First-principles data

α-cristobalite SiO2(101) with 2.4 OSiMe3 and 2.4 OH per nm², C atom (in a molecule with no bond to the surface; bonded to 2 H, N and C; one of 8 alike) of intact adsorbed Hf(NEt2)4, coverage 0.61 per nm² / PBEsol ΔSCF on r²SCAN+rVV10 geometries (remark: not checked against measurements; one of several forms of this termination) / core-level C 1s binding-energy shift (relative to C bonded to 2 H, N and C in gaseous Hf(NEt2)4, a mean over 8 such atoms): -0.71 eV